First-principles data

one additional F atom incorporated in an amorphous Ta₄N matrix, in one cell, at the most stable site, with nearby atoms Ta 2.21, Ta 2.23, Ta 2.49, Ta 2.55 Å away, without zero-point energy by RPBE on rescaled r²SCAN geometries (remark: not checked against measurements; a most stable site has a host atom moved to another place, and a lower one may have been missed; a learned potential made the glass) -> energy change per atom on dissolving from F₂ gas into the most stable site -2.69 eV
one additional Cl atom incorporated in an amorphous TaC matrix, in one cell, at the most stable site, with nearby atoms Ta 2.44, Ta 2.56, Ta 2.64, C 2.69 Å away, without zero-point energy by PBEsol on rescaled r²SCAN geometries (remark: not checked against measurements; a site's energy may be too low, if the glass itself settled; a most stable site has a host atom moved to another place, and a lower one may have been missed; a learned potential made the glass) -> energy change per atom on dissolving from Cl₂ gas into the most stable site 0.13 eV
one additional B atom incorporated in an amorphous TaN matrix, in one cell, at the most stable site, with nearby atoms Ta 2.18, Ta 2.21, Ta 2.21, Ta 2.25, Ta 2.30, Ta 2.37 Å away, without zero-point energy by PBEsol on rescaled r²SCAN geometries (remark: not checked against measurements; a most stable site has a host atom moved to another place, and a lower one may have been missed; a learned potential made the glass) -> solution energy at the most stable site per atom, relative to α-rhombohedral B -0.63 eV
one additional Ar atom incorporated in an amorphous Ti₃₅Si₂₂N₄₃ matrix, mean over cells, without zero-point energy by r2SCAN (remark: not checked against measurements; a most stable site has a host atom moved to another place, and a lower one may have been missed; a learned potential made the glass) -> solution energy of argon at the most stable site per atom, w.r.t. Ar gas 2.24 eV
one additional C atom incorporated in an amorphous Ti₃₅Si₂₂N₄₃ matrix, in one cell, at the most stable site, with nearby atoms Ti 2.04, Ti 2.11, Ti 2.11, Ti 2.12, Ti 2.15, Ti 2.18 Å away, without zero-point energy by PBEsol on rescaled r²SCAN geometries (remark: not checked against measurements; a site's energy may be too low, if the glass itself settled; a most stable site has a host atom moved to another place, and a lower one may have been missed; a learned potential made the glass) -> solution energy per atom at the lowest-energy site, referenced to diamond -0.55 eV
an extra H atom in amorphous Ta75Si25, in one cell, at the most stable site, with nearby atoms Ta 1.96, Ta 1.97, Ta 1.98, Ta 2.09 Å away, without zero-point energy by r2SCAN (remark: this method missed its lab check on diffusion barriers; a learned potential made the glass) -> energy change per atom on dissolving from H₂ gas into the most stable site -0.50 eV
one additional S atom incorporated in an amorphous Ta₄N₅ matrix, mean over cells, without zero-point energy by r2SCAN (remark: not checked against measurements; a most stable site has a host atom moved to another place, and a lower one may have been missed; a site's energy may be too low, if the glass itself settled; a learned potential made the glass) -> energy of solution per solute atom at the most favorable site with respect to gas-phase triplet S₂ -1.96 eV
one additional H atom incorporated in an amorphous Ru₇₂B₂₈ matrix, in one cell, at the most stable site, with nearby atoms Ru 1.81, Ru 1.88, Ru 1.93, Ru 2.16 Å away, without zero-point energy by RPBE on rescaled r²SCAN geometries (remark: the same calculation in r2SCAN missed its lab check on diffusion barriers; a learned potential made the glass) -> energy change per atom on dissolving from H₂ gas into the most stable site 0.15 eV
one additional He atom incorporated in an amorphous Ti₃₅Al₁₅N₅₀ matrix, in one cell, at the most stable site, with nearby atoms N 2.40, N 2.44, N 2.47, Al 2.51, N 2.64, Al 2.73, N 2.73, Al 2.86, Ti 2.92, Ti 2.94, Ti 2.97, Ti 2.98, Ti 3.17, Ti 3.47, Ti 3.69 Å away, without zero-point energy by PBEsol on rescaled r²SCAN geometries (remark: not checked against measurements; the glass itself settled at a site, which makes this unsure; a learned potential made the glass) -> solution energy of helium at the most stable site per atom, w.r.t. He gas 0.58 eV
one additional Cl atom incorporated in an amorphous Ta₇₅Si₂₅ matrix, mean over cells, without zero-point energy by PBEsol on rescaled r²SCAN geometries (remark: not checked against measurements; a most stable site has a host atom moved to another place, and a lower one may have been missed; the glass itself settled at a site, which makes this unsure; a learned potential made the glass) -> energy change per atom on dissolving from Cl₂ gas into the most stable site 0.46 eV
one additional O atom incorporated in an amorphous Ti₆₀Ni₄₀ matrix, mean over cells, without zero-point energy by RPBE on rescaled r²SCAN geometries (remark: not checked against measurements; a learned potential made the glass) -> energy of solution per solute atom at the most favorable site with respect to gas-phase triplet O₂ -4.95 eV
one additional Cl atom incorporated in an amorphous TiSi matrix, in one cell, at the most stable site, with nearby atoms Ti 2.46, Ti 2.47, Ti 2.51, Ti 2.55, Ti 2.70, Ti 2.83 Å away, without zero-point energy by PBEsol on rescaled r²SCAN geometries (remark: not checked against measurements; a site's energy may be too low, if the glass itself settled; a most stable site has a host atom moved to another place, and a lower one may have been missed; a learned potential made the glass) -> energy change per atom on dissolving from Cl₂ gas into the most stable site -0.58 eV